Compound  Theory  Ground-state charge for electron chemical potential at midgap [e]
Br_Se in free-standing monolayer GaSe  rev-vdW-DF2  1